Within r2SCAN, RuScZr2 (space group Immm) is found to have an elastic constant C11 of 215 GPa, an elastic constant C12 of 51.2 GPa, an elastic constant C13 of 83.0 GPa, an elastic constant C22 of 182 GPa, an elastic constant C23 of 59.1 GPa and an elastic constant C33 of 194 GPa.
Within r2SCAN shifted to the HSE06 gap, β-Ag3O4V is found to have a long-wavelength refractive index of 2.17, a high-frequency dielectric constant ε_∞ of 4.71, an index of refraction n for 589 nm light of 2.28, a long-wavelength Δn of 0.018, a birefringence at a wavelength of 589 nm of 0.037 and a direct absorption edge (α = 1 μm⁻¹) of 3.00 eV.
C12H14Cl2Te (space group P-1) was studied in r2SCAN+rVV10, where its nearest-neighbour C–H distance equals 1.08 angstrom, its minimum C–C interatomic distance equals 1.21 angstrom, its nearest-neighbour C–Te distance equals 2.02 angstrom and its nearest-neighbour Te–Cl distance equals 2.51 angstrom.
NiSe5V2 (space group Cmcm) was studied in r2SCAN+rVV10, where its enthalpy of formation equals -0.69 eV/atom.